Ruddlesden–Popper Ta2SrLi2O7 (I4/mmm, no. 139), [001] axis strained by +3%, remaining dimensions unchanged; PBE; CBM effective mass: 0.43 m0
SnAl2SrO6 (P-3m1, no. 164); LDA; CBM effective mass: 0.36 m0
AlGa6P3As4 (R3m, no. 160), ε_[11-20] = -1.5%, uniaxial; AM05; CBM effective mass: 0.19 m0
Nb2TaRb3O9 (Cm, no. 8); PBEsol; CBM effective mass: 0.72 m0
PbSrCe2O6 (R3, no. 146), -3% biaxial strain parallel to (11-20), zero out-of-plane strain; PBEsol (remark: doubtful); CBM effective mass: 8.75 m0
ordered Ga0.5Al0.5N (P3m1, no. 156), -2% biaxial strain parallel to (0001); PBEsol; CBM effective mass: 0.25 m0
titanium dioxide (P3221, no. 154), same cell size and shape as SnO2; LDA; CBM effective mass: 1.84 m0 [measured: unstrained TiO2 (anatase, I41/amd): electron mass 1 m_e (smallest effective mass, slightly oxygen-deficient)]
GaAlSb2 (P-4m2); LAK; CBM effective mass: 0.13 m0
AlBNAs (R3m, no. 160); revPBE+D3(BJ); CBM effective mass: 0.35 m0
Pb3SSeTe (P3m1); PBEsol; CBM effective mass: 0.12 m0
ordered MoS0.5Se1.5 (P3m1, no. 156), under +4.5% shear between [1-100] and [11-20]; LDA (remark: doubtful); CBM effective mass: 0.55 m0
SiC3 (Imm2, no. 44), ε_[100] = +1%, uniaxial; PBEsol; CBM effective mass: 0.41 m0